- rutile TiO2 with 1 Ge for Ti in 8 formula units, (110) film at -2% biaxial strain, space group C2/m, the ideal rutile cell's axes a ≤ b: PBEsol on r2SCAN+rVV10 geometries (remark: not checked against measurements; for one orientation of the dopants) mean Born dynamical charge of oxygen in the a direction -2.84 e, site-averaged b-axis Born effective charge of oxygen -2.84 e, avg. O Born effective charge (BEC, cc component) -3.46 e
- anatase TiO2 with 1 Al for Ti and 1 Cl for O in 16 formula units, lowest arrangement found, stress-free, space group P1, the ideal anatase cell's axes a ≤ b: PBEsol on r2SCAN+rVV10 geometries (remark: not checked against measurements) mean Born dynamical charge of oxygen in the a direction -3.22 e, site-averaged b-axis Born effective charge of oxygen -3.04 e, avg. O Born effective charge (BEC, cc component) -2.78 e, mean Born dynamical charge of chlorine in the a direction -0.45 e, site-averaged b-axis Born effective charge of chlorine -1.77 e, avg. Cl Born effective charge (BEC, cc component) -1.14 e
- anatase TiO2 with 2 Al for Ti and 1 O vacancy in 12 formula units, lowest arrangement found, stress-free, space group C2/m, the ideal anatase cell's axes a ≤ b: PBEsol on r2SCAN+rVV10 geometries (remark: not checked against measurements) mean Born dynamical charge of oxygen in the a direction -2.91 e, site-averaged b-axis Born effective charge of oxygen -2.74 e, avg. O Born effective charge (BEC, cc component) -2.68 e
- rutile TiO2 supercell (8 formula units) containing 1 oxygen vacancy and 2 Ga substituting for Ti, lowest arrangement found, (110) film at +2% biaxial strain, space group P1, the ideal rutile cell's axes a ≤ b: PBEsol on r2SCAN+rVV10 geometries (remark: not checked against measurements; for one orientation of the dopants) mean Born dynamical charge of oxygen in the a direction -2.56 e, site-averaged b-axis Born effective charge of oxygen -2.68 e, avg. O Born effective charge (BEC, cc component) -3.12 e
- rutile TiO2 supercell (16 formula units) containing 1 oxygen vacancy and 1 Mg substituting for Ti, lowest arrangement found, stress-free, space group Cm, the ideal rutile cell's axes a ≤ b: PBEsol on r2SCAN+rVV10 geometries (remark: not checked against measurements) mean Born dynamical charge of oxygen in the a direction -2.89 e, site-averaged b-axis Born effective charge of oxygen -2.89 e, avg. O Born effective charge (BEC, cc component) -3.55 e
- anatase TiO2 co-doped with 2 In on Ti and 2 F on O sites per 8 formula units, lowest arrangement found, stress-free, space group P-421m, the ideal anatase cell's axes a ≤ b: PBEsol on r2SCAN+rVV10 geometries (remark: not checked against measurements) mean Born dynamical charge of oxygen in the a direction -2.85 e, site-averaged b-axis Born effective charge of oxygen -2.85 e, avg. O Born effective charge (BEC, cc component) -2.84 e, mean Born dynamical charge of fluorine in the a direction -2.14 e, site-averaged b-axis Born effective charge of fluorine -2.14 e, avg. F Born effective charge (BEC, cc component) -1.01 e
- Mg-doped, O-deficient anatase TiO2 (1 Mg_Ti + 1 V_O in 8 f.u.), lowest arrangement found, stress-free, space group Cm, the ideal anatase cell's axes a ≤ b: PBEsol on r2SCAN+rVV10 geometries (remark: not checked against measurements; the anatase cell is probably only metastable) mean Born dynamical charge of oxygen in the a direction -3.06 e, site-averaged b-axis Born effective charge of oxygen -2.62 e, avg. O Born effective charge (BEC, cc component) -2.74 e
- Ruddlesden-Popper Sr4Ti3O10 with 2 Sr replaced by La and 2 Ti replaced by Al per 2 formula units, lowest arrangement found, stress-free, space group C2, the ideal Ruddlesden-Popper cell's axes a ≤ b: PBEsol on r2SCAN+rVV10 geometries (remark: not checked against measurements) mean Born dynamical charge of oxygen in the a direction -2.81 e, site-averaged b-axis Born effective charge of oxygen -2.81 e, avg. O Born effective charge (BEC, cc component) -2.65 e